First-principles data

1. As on Ga's site with added H near the interface of Al2O3 on cation-terminated In0.5Ga0.5As(001), 0.6 Å from interface 1 into the In$_{0.5}$Ga$_{0.5}$As, whose upper (001) face is cation-terminated and abuts Al$_2$O$_3$: r²SCAN (remark: one site in one model; shallow levels aren't counted; the passivant doesn't stay bonded at the defect; includes a wider rearrangement of the stack) q (E$_{VBM}$ ≤ E$_F$ ≤ E$_{CBM}$, In$_{0.5}$Ga$_{0.5}$As) 1 e